[r2SCAN+U] KNd2NiO5 (P21/c, No. 14) (remark: 4f levels left out): calculated band gap Eg = 1.22 eV
[r2SCAN+U+rVV10] KMoOCl4 (P4, No. 75): total magnetic moment per atom = 0.00 μ_B/atom
[r2SCAN+D4] NH3SO2 (C2): cell volume per atom = 10.1 Å³ per atom
[HSE06 hybrid DFT] CsKPt2Te4 (Cm, No. 8): calculated band gap Eg = 1.18 eV
[DFT (PBE)] Co4AlSi2P (P1, No. 1): cell volume per atom = 11.1 Å³ per atom
[r2SCAN meta-GGA] ZnCrO4 (I41/amd): calculated band gap Eg = 2.30 eV
[r2SCAN+rVV10] Tl4YAgTe4 (P21/m, No. 11): formation enthalpy = -0.63 eV per atom
[HSE06 hybrid DFT] Na3Cu2SbO6 (C2/m): calculated smallest direct band-gap energy Eg,dir = 3.96 eV
[r2SCAN meta-GGA] AgTe3 (P21/c, No. 14): volumetric mass density = 5.86 g/cm^3, E_coh per atom = 2.40 eV per atom
[DFT (PBE)] ErSeI (Pmmn, No. 59) (remark: 4f levels left out): calculated band gap Eg = 2.34 eV
[HSEsol] Zn3Al2Te6 (Pmm2, No. 25): calculated band gap Eg = 1.52 eV
[r2SCAN+rVV10] InSiTe3 (P-31m, No. 162): total magnetic moment per atom = 0.00 μ_B/atom